BEEF-vdW on rescaled rev-vdW-DF2 geometries run on F in place of one Si atom 5.4 Å below the Si-terminated C49-TiSi2(021) surface, axes a < c < b (remark: the same calculation in rev-vdW-DF2 missed its lab check on pure metals; the real surface would probably be partly covered by its own adatoms) finished: E_f(F_Si) vs. HF(g) − 0.5 H2(g) and solid Si = 1.80 eV
r2SCAN+rVV10 on rescaled rev-vdW-DF2 geometries run on Al substituting for one Si atom at a depth of 2.5 Å in Si-terminated tetragonal MoSi2(112) (remark: the same calculation in rev-vdW-DF2 missed its lab check on pure metals) finished: substitutional energy of Al at the Si site (μ_Al and μ_Si from the pure solids) = 0.13 eV, segregation energy E_seg with respect to the same type of site at a depth of 4.4 Å (negative if this site is favoured) = 0.02 eV